Compound	Symmetry	System	Method	Remark	Result	measured
GeSi2C3	Cm, #8	neutral C vacancy defect (Vac_C) (site 3 of 3), 54-atom supercell, elemental reference states	r²SCAN+D3(BJ)	-	defect formation enthalpy ΔHf 2.5 eV	-
CuGaSi2O6	R3	-	DFT (PBEsol)	doubtful: the gap is so narrow that the bands may be inverted	mh* (harmonic average over directions) 4.059 m_e	-
PdIrSi2	Pmc2_1, #26	-	DFT (PBEsol)	-	bulk modulus B 199 GPa	-
calcium titanium oxide	R-3, #148	(10-11) surface, 8.7 Å thin film	rigid-ion Morse (force field)	-	surface energy per unit area 1.4 J m⁻²	-
CdHg2Te3	F222	Li substituting for Hg, 1 in 10	r2SCAN meta-GGA	-	average DOS within approximately ±0.4 eV of the Fermi level 0.329 states/eV per atom	-
Ni2SrSi2N	I4/mmm, #139	neutral N vacancy defect (Vac_N), 30 atoms per supercell	r2SCAN meta-GGA	-	average outward displacement of the defect's nearest neighbors 0.071 angstrom; largest atomic shift in the host crystal 0.071 angstrom	-
RbMo3Se3	P63/m	(10-10) surface, 8.0 Å film	r2SCAN meta-GGA	-	workfunction 2.9 eV	-
Zn3Sn2O7	Cmc21	Cd substituting for Zn (site 2 of 2), 1 in 12	r2SCAN meta-GGA	doubtful: the cell isn't fully relaxed	computed width of the largest electronic gap close to EF 1.715 eV; computed energy of the lowest unoccupied state relative to the highest occupied state 1.715 eV	-
Zn6AuPt2	C2/m, #12	(100) surface, 8.1 Å thin film	r²SCAN+SOC	-	average DOS within approximately ±0.2 eV of the Fermi level 0.336 states/eV per atom	-
V10Mo	C2/m	(100) surface, 15.9 Å film	r²SCAN-L	-	computed band gap 0.0 eV	-
silicon dioxide	I4_1/amd, #141	-	HSE06 hybrid DFT	-	computed band gap 8.2 eV	SiO2 (phase not stated): band gap = 9.0 eV (indirect)
Pd2UGe2	I4/mmm, #139	-	DFT (PBEsol)	not the ground state	cell volume per atom 18 Å³ per atom	-
LaMn2SiN	Cmcm	-	DFT (PBEsol)	not the ground state; without LO-TO splitting	highest phonon wavenumber at q = 0 (without LO–TO splitting) 610 cm^-1	-
Cu2Ag3Co	C2/m, #12	-	r2SCAN meta-GGA	-	computed band gap 0.0 eV	-
HfEuS3	Pnma, #62	(100) surface, 14.1 Å thin film	HSE06 hybrid DFT	doubtful	computed band gap 1.1 eV	-
Cd2Sr3P4	C2/m, #12	(010) surface, 4.3 Å thin film	HSEsol	-	computed Eg^dir 0.889 eV	-
Ga2Mo2C	P6_3/mmc, #194	Fe-for-Mo substitution (Fe_Mo), 1-in-16 replacement	DFT (PBEsol)	-	average DOS within approximately ±0.4 eV of the Fermi level 0.432 states/eV per atom; near-EF spin polarization -0.71 %; total spin magnetic moment of the cell 1.577 μ_B; largest single-site spin moment (m_max) 1.589 μ_B	-
Zn4S3Se	P6_3mc, #186	Bi-for-Se substitution (Bi_Se), 1-in-6 replacement	DFT (PBEsol)	doubtful: the moment doesn't fit the electron count, so bands are partly filled on this k-mesh	computed width of the largest electronic gap close to EF 0.299 eV; computed energy of the lowest unoccupied state relative to the highest occupied state 0.000 eV	-
Ir3Ru2NiBa3Sb5As	P1, #1	-	DFT (PBEsol)	-	cell volume per atom 23 Å³ per atom	-
Pt2Pd3Mn	C2, #5	-	DFT (PBEsol)	not the ground state	average DOS within approximately ±0.4 eV of the Fermi level 1.083 states/eV per atom; near-EF spin polarization 23.89 %; isotropic shear modulus μ (Hill approximation) 71.23 GPa; VRH Young's modulus 192.4 GPa; highest Γ-point phonon frequency of the simulation cell 228.0 cm^-1; largest single-site spin moment (m_max) 3.901 μ_B	-
VRb2F4	I4/mmm, #139	neutral Rb vacancy defect (Va_Rb), 28 atoms per supercell	r²SCAN+rVV10	doubtful	total spin magnetic moment of the cell 0.114 μ_B; largest single-site spin moment (m_max) 2.225 μ_B	-
BiMnSe2Br	Pnma, #62	(010) surface, 8.0 Å thin film	DFT (PBEsol)	not the ground state	largest single-site spin moment (m_max) 4.300 μ_B	-
Pt2Ta	Immm, #71	neutral H interstitial defect (H_i), 27 atoms per supercell	DFT (PBEsol)	-	average DOS within approximately ±0.4 eV of the Fermi level 0.483 states/eV per atom	-
GaTi4C2S	P-6m2, #187	(11-20) surface, 7.8 Å thin film	DFT-LDA	-	average DOS within approximately ±0.2 eV of the Fermi level 0.631 states/eV per atom	-
Ti2HfZr3Ge2P	Amm2, #38	-	mBEEF	-	ΔHf -0.9 eV per atom	-
AuPdSrSi2	I-4m2, #119	(100) surface, 4.3 Å thin film	r2SCAN meta-GGA	doubtful	average DOS within approximately ±0.2 eV of the Fermi level 0.481 states/eV per atom	-
Pt3Co	Pm-3m, #221	(111) surface, 6.6 Å thin film	PET-OMat-S (machine-learned potential)	-	surface energy per unit area 1.6 J m⁻²	-
chalcopyrite zinc tin diarsenide	-	Cd-for-Zn substitution (Cd_Zn), 1-in-8 replacement	evGW@r²SCAN	-	computed width of the largest electronic gap close to EF 0.478 eV; computed energy of the lowest unoccupied state relative to the highest occupied state 0.478 eV	undoped ZnSnAs2 (I-42d): band gap = 0.7 eV
InB3N3P	Amm2, #38	-	rev-vdW-DF2	-	cell volume per atom 20 Å³ per atom	-
Ta4GaC3	P63/mmc	-	PET-MAD-S 1.6 (machine-learned potential)	-	ΔHf -0.7 eV per atom	-
delafossite copper(I) gallium oxide	-	Cr-for-Cu substitution (Cr_Cu), 14.3% Cr substitution	r2SCAN meta-GGA	-	lattice parameter along the a axis 2.967 angstrom; c-axis length 17.30 angstrom; doped-site bond distance d_avg, averaged over the 2 nearest neighbours 1.962 angstrom; relative change in mean atomic volume 0.973 %	-
BiSn2Pd9	P4/mmm, #123	Pb-for-Sn substitution (Pb_Sn), 1-in-4 replacement	r²SCAN+SOC	-	average DOS within approximately ±0.4 eV of the Fermi level 0.342 states/eV per atom	-